SCAN+rVV10 predicts that tetragonal intermetallic Mg<sub>2</sub>ScAu in P4mm (remark: doubtful: it includes the strain energy of another functional's geometry) has a formation energy per atom of -0.5 eV atom⁻¹.
optB88-vdW predicts that Ti3Ru2Zn in P4/mmm (remark: doubtful: it includes the strain energy of another functional's geometry) has a formation energy per atom of -0.6 eV atom⁻¹.
PET-OMAD-S (machine-learned potential) gives hexagonal HfSiC<sub>2</sub> in P6<sub>3</sub>mc a formation energy per atom of 0.0 eV atom⁻¹.
PBEsol predicts that rhombohedral intermetallic LaMgAuAg in R3m has a formation energy per atom of -0.5 eV atom⁻¹.
vdW-DF-cx predicts that monoclinic In<sub>3</sub>Al<sub>2</sub>AsN<sub>2</sub>P<sub>2</sub> in Cm has a formation energy per atom of -0.3 eV atom⁻¹.
PET-OMAD-S (machine-learned potential) predicts that cubic intermetallic ZrAu<sub>2</sub>Al in Fm-3m has a formation energy per atom of -0.6 eV atom⁻¹.
HSE06 gives monoclinic cesium rubidium potassium hydride CsRb<sub>2</sub>K<sub>2</sub>H<sub>5</sub> in C2/m a formation energy per atom of -0.2 eV atom⁻¹.
MACE-MPA-0 (machine-learned potential) predicts that tetragonal intermetallic TiPtHg in P4/nmm has a formation energy per atom of -0.5 eV atom⁻¹.
r2SCAN-L predicts that cubic intermetallic CuIn<sub>2</sub> in Fm-3m has a formation energy per atom of 0.0 eV atom⁻¹.
MACE-MPA-0+D3(BJ) (machine-learned potential) predicts that triclinic ZnScGaSeS<sub>2</sub>Te in P1 has a formation energy per atom of -0.9 eV atom⁻¹.
PET-OMAD-S (machine-learned potential) predicts that monoclinic SbInSe<sub>3</sub> in P2<sub>1</sub>/m has a formation energy per atom of -0.4 eV atom⁻¹.
r²SCAN predicts that ScNb2Zn6 in P6/mmm has a formation energy per atom of -0.2 eV atom⁻¹.
LDA predicts that triclinic Ba<sub>2</sub>Ga<sub>2</sub>Al<sub>2</sub>Se<sub>3</sub>S<sub>5</sub> in P1 (remark: doubtful: it includes the strain energy of another functional's geometry) has a formation energy per atom of -1.3 eV atom⁻¹.
r²SCAN predicts that CuAl3Ga2O8 in Imm2 has a formation energy per atom of -2.5 eV atom⁻¹.
PET-OMAD-S (machine-learned potential) predicts that Hf3TiCN3 in Pm-3m has a formation energy per atom of -1.7 eV atom⁻¹.
r2SCAN+rVV10 gives Cu2InGaSe2S2 in Fmm2 a formation energy per atom of -0.6 eV atom⁻¹.
HSE06 predicts that tetragonal strontium calcium titanium nitride SrCaTi<sub>2</sub>N<sub>4</sub> in P4mm has a formation energy per atom of -1.5 eV atom⁻¹.
PET-OMat-S (machine-learned potential) predicts that tetragonal nickel gallium selenide NiGa<sub>2</sub>Se<sub>4</sub> in I-4 has a formation energy per atom of -0.4 eV atom⁻¹.
HSE06 gives tetragonal intermetallic MgY<sub>2</sub>Al<sub>7</sub> in P-4m2 (remark: doubtful: it includes the strain energy of another functional's geometry) a formation energy per atom of -0.3 eV atom⁻¹.
r²SCAN gives tetragonal LiCa<sub>2</sub>PSe in P4/mmm a formation energy per atom of -1.3 eV atom⁻¹.
r²SCAN gives tetragonal Rb<sub>2</sub>MnCl<sub>5</sub>Br in I4mm a formation energy per atom of -1.7 eV atom⁻¹.
PBEsol+SOC predicts that TaW4Mo in Cmm2 (remark: doubtful: it includes the strain energy of another functional's geometry) has a formation energy per atom of 0.0 eV atom⁻¹.
PET-OMat-S (machine-learned potential) gives Co3Pt3Ni2 in Fmmm a formation energy per atom of -0.1 eV atom⁻¹.
r²SCAN gives MgCdHgMnO4 in Cm (remark: not the ground state) a formation energy per atom of -1.5 eV atom⁻¹.